{"compound": "gaseous GaMe2", "system": "name: dimethylgallium", "method": "G0W0@ωB97X-D3(BJ)//ωB97X-D3(BJ)", "remark": "not checked against measurements", "binding energy of occupied level 1 (counted from the highest, with levels of like energy grouped) [eV]": 7.1, "binding energy of occupied level 2 (counted from the highest, with levels of like energy grouped) [eV]": 9.6, "binding energy of occupied level 3 (counted from the highest, with levels of like energy grouped) [eV]": 10.2, "binding energy of occupied level 4 (counted from the highest, with levels of like energy grouped) [eV]": 12.9, "binding energy of occupied level 5 (counted from the highest, with levels of like energy grouped) [eV]": 13.9, "binding energy of occupied level 6 (counted from the highest, with levels of like energy grouped) [eV]": 14.1}
{"compound": "interstitial O near the Al2O3/Ge(001) interface", "system": "0.5 Å into the Ge from interface 2, the lower (001) face of Ge against Al2O3, bonded to 3 Ge at charge 0, bonded to 1 Al + 2 Ge at charge -2", "method": "TASK", "remark": "one site in one model; a metastable level in HSE06; includes a wider rearrangement of the stack; the defect moves or rebonds away from this site; not converged with the cell's size; the same calculation in HSE06 missed its lab check", "transition level above valence band of Ge (0/-1) [eV]": 0.68}
{"compound": "gaseous InF3", "system": "name: indium trifluoride", "method": "binary-encounter-Bethe (BEB) theory on G0W0 levels//ωB97X-D3(BJ)", "remark": "this method missed its lab check", "peak total electron-impact ionization cross section [Å²]": 7.51}
{"compound": "amorphous In-Ga-Zn-O (In:Ga:Zn = 5:1:6)", "system": "O atom (bonded to 2 In and 2 Zn; 3.25 Å from the defect) at an O vacancy (charge 0; the missing O was bonded to 1 In, 1 Ga and 2 Zn; nearest metals Ga at 1.4 Å, Zn at 1.6 Å, Zn at 1.7 Å, In at 2.7 Å and Zn at 3.3 Å)", "method": "LAK on r2SCAN geometries", "remark": "such values missed their lab check; a learned potential made the glass", "quadrupole coupling C_Q of ¹⁷O [MHz]": 3.34}
{"compound": "amorphous In-Ga-Zn-O (In:Ga:Zn = 2:1:3)", "system": "O atom (bonded to 1 Ga and 3 Zn at 1.86 to 2.16 Å), non-defective cell, melt-quench realization 6", "method": "r2SCAN with semicore states", "remark": "such values missed their lab check; a learned potential made the glass; the sign means little, as η is near 1", "quadrupole coupling C_Q of ¹⁷O [MHz]": 3.52}
{"compound": "fluorinated m-ZrO2(-111), F areal density 18.0 × 10¹⁴ cm⁻²", "system": "ligand transfer F* + AlCl(CH3)2 → Cl* + AlF(CH3)2, which hands Cl to a top Zr atom (originally bonded to 5 F and 3 O; already with 2 Cl in place of as many F), 1.33 nm^2 surface supercell", "method": "RPBE//r2SCAN+rVV10", "remark": "r2SCAN+rVV10 missed its lab check on barriers; the starting surface has a lower form; the surface is metastable, as it has a lower form", "activation barrier (from the adsorbed state) [eV]": 0.93, "transition-state energy (relative to the separated reactants) [eV]": 0.93, "reverse barrier (from the adsorbed products) [eV]": 0.55}
{"compound": "reaction Ti(N(CH3)2)2Cl2* + H* → Ti(N(CH3)2)Cl2* + HN(CH3)2* on Si/Ti-terminated C54-TiSi2(131) (axes a < b < c)", "method": "harmonic transition-state theory on RPBE//rev-vdW-DF2", "log10 of the forward rate constant in s⁻¹ (200 °C, per site at unit coverages)": 2.8, "log10 of the forward rate constant in s⁻¹ (300 °C, per site at unit coverages)": 4.8, "log10 of the forward rate constant in s⁻¹ (400 °C, per site at unit coverages)": 6.2, "log10 of the backward rate constant in s⁻¹ (300 °C, per site at unit coverages)": -10.4}
{"compound": "α-Al2O3", "space_group": "R-3c", "system": "C on O's site next to Cl on O's site, charge 0, spin 1/2, about C1 symmetry, nucleus: Al with 5 O at 1.78 to 2.03 Å and 1 Cl at 2.28 Å, 4.86 Å from the atom with the most spin", "method": "r2SCAN on HSE06 geometries", "remark": "the sign means little, as η is near 1", "quadrupole coupling eQVzz/h of ²⁷Al [MHz]": 4.83}